DFT results

Within GAM, WTi5C4Si2 (space group P3m1) is found to have a density of states N(E) averaged over approximately E_F ± 0.4 eV of 0.300 states/eV per atom.